DFT (r2SCAN) gives Zr2Pd2AlSb in I-42d, No. 122 (remark: doubtful) a conduction-band effective mass of 0.62 m_e. DFT (r2SCAN) predicts that InGa4PSb4 in I-4, No. 82 has a conduction-band effective mass of 0.03 m_e. rMS-RPBEl gives BaSrAl4O8 in P-31m, No. 162 a conduction-band effective mass of 0.40 m_e. hybrid DFT (HSE06) predicts that BeZn2CdTe4 in P-42m, No. 111 has a conduction-band effective mass of 0.15 m_e. DFT-PBEsol predicts that GaAl3PSb3 in Pm, No. 6 has a conduction-band effective mass of 0.15 m_e. TASK predicts that Cs2MgZnSTe2 in Cm has a conduction-band effective mass of 0.44 m_e. WC predicts that Al3PAsSb in C2221, No. 20 (remark: doubtful) has a conduction-band effective mass of 0.30 m_e. hybrid DFT (HSE06) gives Cs2Na2HfTe4 in C222, No. 21 (remark: doubtful) a conduction-band effective mass of 1.18 m_e. hybrid DFT (HSE06) predicts that In3GaP3Sb in R3m, No. 160 has a conduction-band effective mass of 0.07 m_e. HSE06+D3(BJ) predicts that In2Ga2TeSeS2 in Cm, No. 8 has a conduction-band effective mass of 0.20 m_e. hybrid DFT (HSE06) gives SrAg2GeS2Se2 in C2, No. 5 a conduction-band effective mass of 0.22 m_e. DFT (r2SCAN) predicts that YHgO6I in P312 has a conduction-band effective mass of 0.43 m_e. DFT-PBEsol predicts that Sr2ScNbO6 in Fm-3m, No. 225 has a conduction-band effective mass of 0.57 m_e. BEEF-vdW gives Ba2GaO3Cl in P4/nmm a conduction-band effective mass of 0.35 m_e. rMS-RPBEl predicts that K4CdN2 in R-3m has a conduction-band effective mass of 0.37 m_e. hybrid DFT (HSE06) predicts that BiSc3In2N6 in P3m1, No. 156 has a conduction-band effective mass of 0.51 m_e. HLE17 gives ordered Cs2S0.5Se0.5 in R-3m, No. 166 a conduction-band effective mass of 0.41 m_e. HSE12s gives Sr2RuInO6 in Fm-3m (remark: not the ground state) a conduction-band effective mass of 1.68 m_e. HLE17 predicts that BePb3S4 in I-42m, No. 121 has a conduction-band effective mass of 1.05 m_e. DFT-PBEsol predicts that Cu2TiS3 in C2/m, No. 12 (remark: doubtful: the gap is so narrow that the bands may be inverted) has a conduction-band effective mass of 1.50 m_e. hybrid DFT (HSE06) gives BeAlSiP3 in Cc, No. 9 (remark: doubtful) a conduction-band effective mass of 0.34 m_e. DFT-PBEsol predicts that CaO3 in Aea2, No. 41 has a conduction-band effective mass of 1.41 m_e. hybrid DFT (HSE06) predicts that Al2In2BiAsSb2 in Fmm2, No. 42 has a conduction-band effective mass of 0.05 m_e. hybrid DFT (HSE06) gives CsInRuH6 in P312, No. 149 a conduction-band effective mass of 1.33 m_e.